Calculated properties

- K4Er3TmTe8 [R-3m]: HSE06 (remark: 4f levels left out) theoretical energy band gap 1.95 eV